δ-TiH2 (Fm-3m), (110) surface, 4.7 Å film | r2SCAN meta-GGA | surface energy per unit area: 1.67 J/m^2
CsBaI₃ (010) surface (Pnma), 7.9 Å thick layer | DFT (PBEsol) | surface energy per unit area: 0.22 J/m^2
WMo2 (Fmmm), (001) surface, 20.2 Å film | WC (remark: doubtful: it includes the strain energy of another functional's geometry) | surface energy per unit area: 3.20 J/m^2
SnSeS (110) surface (Imma), 10.8 Å thick layer | PBE+D3(BJ) (remark: doubtful: it includes the strain energy of another functional's geometry) | surface energy per unit area: 0.46 J/m^2
RuCo5 (P2/m), (001) surface, 12.4 Å film | DFT (PBE) | surface energy per unit area: 2.17 J/m^2
K₄HfCS₆ (010) surface (Imm2), 11.3 Å thick layer | SevenNet-l3i5 (machine-learned potential) | surface energy per unit area: 0.20 J/m^2
CoCdAs (100) surface (P4/nmm), 6.0 Å thick layer | DFT (PBE) (remark: doubtful: it includes the strain energy of another functional's geometry) | surface energy per unit area: 0.63 J/m^2
hexagonal Na₃Bi (0001) surface (P6₃/mmc), 19.2 Å thick layer | DFT (PBEsol) | surface energy per unit area: 0.27 J/m^2
rock-salt RbF (001) surface, 17.2 Å thick layer | PBE+D3 (remark: doubtful: it includes the strain energy of another functional's geometry) | surface energy per unit area: 0.27 J/m^2
Sc₂TiSiO₇ (010) surface (Cm), 4.3 Å thick layer | rigid-ion Morse (force field) | surface energy per unit area: 1.59 J/m^2
TiGeO₄ (001) surface (I4₁/a), 10.2 Å thick layer | MS2 (remark: doubtful: it includes the strain energy of another functional's geometry) | surface energy per unit area: 0.40 J/m^2
Te₅Se (100) surface (P2), 5.8 Å thick layer | DFT (PBE) | surface energy per unit area: 0.32 J/m^2
Rb₃BrI₂ (110) surface (P4/mmm), 9.1 Å thick layer | vdW-DF-C09 (remark: doubtful: it includes the strain energy of another functional's geometry) | surface energy per unit area: 0.30 J/m^2
HfMoN₂ (11-20) surface (P-6m2), 5.4 Å thick layer | AM05 (remark: doubtful: it includes the strain energy of another functional's geometry) | surface energy per unit area: 1.21 J/m^2
BeGePAs (11-20) surface (R3m), 7.6 Å thick layer | DFT (PBE) | surface energy per unit area: 0.75 J/m^2
Cd₅S₂Se₂Te (100) surface (I-4m2), 6.5 Å thick layer | SevenNet-0 (machine-learned potential) | surface energy per unit area: 0.28 J/m^2